Calculated properties

| Formula | Symmetry | Case | Theory | Remark | E_surf [J/m^2] |
|---|---|---|---|---|---|
| MgLa₂SnO₆(112̄0) slab | No. 148 | thickness t = 11.4 Å | r²SCAN | - | 1.22 |
| NiAsO₄(100) slab | No. 109 | thickness t = 9.3 Å | HSE06 | doubtful: it includes the strain energy of another functional's geometry | 0.58 |
| CaYS2 | P63/mmc | (11-20) surface, 3.9 Å film | HSE06 | doubtful: it includes the strain energy of another functional's geometry | 0.86 |
| TaRuCo(101̄0) slab | No. 194 | thickness t = 14.6 Å | BEEF-vdW | doubtful: it includes the strain energy of another functional's geometry | 2.61 |